Calculated properties

crystal & space group & case & method & near-Fermi-level density of states (DOS, window half-width ≈ 0.4 eV) [states/eV per atom] \\
\hline
Ti6CN5 & P2/m & neutral Ti vacancy (site 3 of 4), 24-atom cell & DFT-PBEsol & 0.305 \\
LaPd$_2$As$_2$ & Fmmm, orthorhombic & - & DFT (LDA) & 0.343 \\